Calculated properties

| crystal | space group | method | result |
|---|---|---|---|
| rhombohedral KRb₄Cs₃F₈ | R3̄m | r2SCAN | Cs 5p electron count per atom (filled states) 5.9; barycentre of the filled part of the Cs 5p band referenced to the valence band edge E_v -5.25 eV; Rb 4p electron count per atom (filled states) 6.0; barycentre of the filled part of the Rb 4p band referenced to the valence band edge E_v -7.59 eV; K 3p electron count per atom (filled states) 6.0; barycentre of the filled part of the K 3p band referenced to the valence band edge E_v -10.65 eV |
| monoclinic Zn₂Ni₂Sc | C2/m | r2SCAN | Sc 3d electron count per atom (filled states) 2.2; centre of gravity of the occupied Sc 3d states with respect to the Fermi energy -2.40 eV; Ni 3d electron count per atom (filled states) 9.0; centre of gravity of the occupied Ni 3d states with respect to the Fermi energy -1.86 eV; Zn 3d electron count per atom (filled states) 9.9; centre of gravity of the occupied Zn 3d states with respect to the Fermi energy -7.44 eV |
| KBa2AcF8 | I-4m2 | r2SCAN | K 3p electron count per atom (filled states) 6.0; barycentre of the filled part of the K 3p band referenced to the valence band edge E_v -8.91 eV; Ba 5p electron count per atom (filled states) 5.9; barycentre of the filled part of the Ba 5p band referenced to the valence band edge E_v -8.03 eV; Ac 6d electron count per atom (filled states) 0.9; barycentre of the filled part of the Ac 6d band referenced to the valence band edge E_v -1.31 eV |
| monoclinic Sn₃Ni₂Ca | C2/m | r2SCAN | Ni 3d electron count per atom (filled states) 9.0; centre of gravity of the occupied Ni 3d states with respect to the Fermi energy -1.86 eV; Sn 5s electron count per atom (filled states) 1.5; centre of gravity of the occupied Sn 5s states with respect to the Fermi energy -7.70 eV; Sn 5p electron count per atom (filled states) 3.0; centre of gravity of the occupied Sn 5p states with respect to the Fermi energy -3.42 eV |